Q: What does r2SCAN give for trigonal NaLi2Zn3Sb3 in P3m1?
A: The m*_DOS,e is 0.52 m0, the m*e along the lightest axis is 0.14 m0, the maximum directional electron effective mass is 0.17 m0, the vertical energy gap from the conduction band edge to the next band up is 0.54 eV, the hole DOS mass is 1.07 m0 and the effective hole mass mh* along the direction of smallest mass is 0.23 m0.

Task: estimate the r2SCAN result for rhombohedral InGaO3 in R3c.
Answer: m*_DOS,e 0.22 m0, m*e along the lightest axis 0.22 m0, maximum directional electron effective mass 0.22 m0, vertical energy gap from the conduction band edge to the next band up 3.45 eV, hole DOS mass 9.50 m0 and effective hole mass mh* along the direction of smallest mass 2.39 m0